Computed values

Formula  Space group  Case  Method  Result
La2PTe  #160  (11-20) surface, 4.2 Å slab  DFT-r2SCAN  specific surface energy 0.9 J/m^2
ScAgGe  #187  (11-20) surface, 10.8 Å slab  DFT-HSE06  electronic DOS in a window of about ±0.2 eV centered on the Fermi energy 0.335 states/eV per atom